Calculated properties

Crystal & Symmetry & System & Method & Result \\
\hline
β-germanium(IV) nitride & - & (0001) slab, film thickness 6.2 Å & HSE06@PBE & CBM depth below vacuum 4.83 eV \\
AlGa3Se4 & P3m1 & - & PBE0@PBE & calculated E_gap 2.47 eV \\
WMoN & I4_1md & (110) slab, film thickness 4.5 Å & PBE & work function φ 3.82 eV \\
AlIn3N4 & P-43m & Ge on the Al site, site fraction 1/4 & SevenNet-l3i5 (machine-learned potential) & energy of substitution 2.32 eV \\